Calculated properties

Calculations on tetragonal FeMgO10Si4 [P4/ncc] with r2SCAN+U yield an energy above the convex hull of 60 meV atom⁻¹ and a mass per unit volume of 3.03 g/cm³.